Computed values

| crystal | system | method | remark | one third of the trace of the static dielectric tensor at fixed strain | smallest principal component of the clamped static dielectric tensor | intermediate principal static dielectric constant at constant strain | maximum principal value of the clamped static dielectric tensor (constant strain) |
|---|---|---|---|---|---|---|---|
| Co-doped monoclinic HfO2 (P21/c) with Co on 6.25% of cation sites and charge-compensating vacancies on 3.12% of O sites | fully relaxed, single Hf30Co2O62 SQS | LDA | the gap is narrow, which makes responses unsure | 17.1 | 14.4 | 18.0 | 19.0 |